We ran PBEsol on HSE06 geometries on As$_{\mathrm{N}}$ in wurtzite gallium nitride (charge +1, spin 1/2, about C1 symmetry, nucleus: Ga with 3 N at 1.92 to 1.93 Å and 1 As at 2.29 Å, 2.29 Å from the atom with the most spin) (remark: the isotropic part lacks core polarization) and found that its isotropic ⁶⁹Ga hyperfine coupling a is -30.9 MHz and its axial ⁶⁹Ga hyperfine coupling b (A∥ = a + 2b) is -1.62 MHz.
When Zn$_{\mathrm{Ga}}$ in β-gallium oxide (charge +1, spin 1, on the Ga site with 4 O at a mean 1.84 Å, about Cs symmetry, nucleus: Ga with 4 O at 1.82 to 1.87 Å, 3.22 Å from the atom with the most spin, mean of 2 alike) is calculated with HSE (remark: the isotropic part lacks core polarization), the isotropic ⁶⁹Ga hyperfine coupling a is -13.7 MHz and the axial ⁶⁹Ga hyperfine coupling b (A∥ = a + 2b) is 0.28 MHz.
When Pt$_{\mathrm{Ga}}$ in IGZO [P2/m, No. 10] (Ga and Zn ordered in rows, charge +2, spin 1/2, about C1 symmetry, nucleus: Ga with 5 O at 1.85 to 2.17 Å, 3.45 Å from the atom with the most spin) is calculated with DD-PBE0 on HSE06 geometries (remark: the isotropic part lacks core polarization), the isotropic ⁶⁹Ga hyperfine coupling a is 23.0 MHz and the axial ⁶⁹Ga hyperfine coupling b (A∥ = a + 2b) is 7.14 MHz.